Within r2SCAN on HSE06 geometries, Os_Ga in wurtzite GaN in P63mc, no. 186 (charge +3, spin 1, about C3v symmetry, nucleus: Ga with 4 N at 1.92 to 2.08 Å, 3.29 Å from the atom with the most spin, mean of 3 alike) is found to have a CQ(⁶⁹Ga) of 41.3 MHz and a net unpaired spin inside the atomic Voronoi polyhedron of 0.013 electrons.

Within r2SCAN on HSE06 geometries, Sr_Ga in β-Ga2O3 in C2/m, no. 12 (charge +1, spin 1, on the Ga site with 6 O at a mean 2.00 Å, about Cs symmetry, nucleus: Ga with 4 O at 1.82 to 1.87 Å, 2.9 Å from the atom with the most spin, mean of 2 alike) (remark: a lower, rearranged state exists) is found to have a CQ(⁶⁹Ga) of 12.6 MHz and a net unpaired spin inside the atomic Voronoi polyhedron of -0.005 electrons.